Computed values

With r2SCAN, we obtain for the (110) surface of RuNbO4 [I41md] a work function of 6.23 eV.

With r2SCAN, we obtain for the (11-23) face of Lu2FeAl3 [No. 166] a work function of 3.76 eV.